PBEsol gives Li3PTe2S2 (Pc) a first-shell ⟨d⟩ at the Li site of 2.639 Å. PBE0 gives silver perrhenate (I4_1cd) (remark: doubtful: the cell isn't fully relaxed) a lowest zone-center optical phonon frequency (negative if imaginary) of 18.82 cm-1. GW (G0W0 from r2SCAN) predicts that C22H10Cl4N2 (P-1) (at 6 GPa) has a computed E_gap of 2.71 eV. LDA predicts that V3Zn (Pm-3m) (spins ferromagnetic) (remark: doubtful: it includes the strain energy of another functional's geometry) has a heat of formation of 0.07 eV/atom. CAM-B3LYP predicts that Sc4P2SbAsO16 (Immm) has a computed min. direct gap of 5.961 eV and a median optical transition energy E_med of 14.45 eV. CAM-B3LYP predicts that HfHgCuAgS4 (I-4) has a computed E_gap of 4.35 eV. LAK gives Ni5Si (Cmmm) (without spin polarization) a mean density of states in a window of roughly ±0.4 eV centred on EF of 1.118 states/eV per atom. PET-OMat-S (machine-learned potential) predicts that Sn4Hg4S2Te5Se (P2/m) has an atomic volume of 28.2 A^3/atom. r2SCAN+rVV10 gives Sc2STe2 (R-3m) (+1.6% biaxial strain in the (0001) plane) an atomic volume of 26.8 A^3/atom. PBEsol predicts that CaPb3O4 (Cmmm) (remark: doubtful: two programs disagree under PBEsol) has a lowest zone-center optical phonon frequency (negative if imaginary) of -116.2 cm-1. r2SCAN gives Ni2Co3RuTa2 (Cmmm) a heat of formation of -0.22 eV/atom. r2SCAN gives YCu2O4 (I41/a) (+3% biaxial strain in the (001) plane) a mean density of states in a window of roughly ±0.4 eV centred on EF of 0.229 states/eV per atom, a degree of spin polarisation around EF of 86.61 %, a largest atomic spin magnetic moment of 0.329 μB, an E_strain of 15.88 meV per atom and a mean in-plane stress σ∥ (positive = tensile) of 7.775 GPa.